Calculated properties

Formula & System & Theory & Remark & Change from spin-orbit coupling in the optical effective mass (undoped host with as many holes in rigid bands) [%] \\
\hline
bulk Si (Fd-3m) containing Zn_Si defects at a site fraction of 1.56% (7.7×10²⁰ cm⁻³) & neutral dopants on a regular lattice, r2SCAN cell of the dopant-free crystal & r²SCAN & the same calculation in HSE06 missed its lab check & 1 \\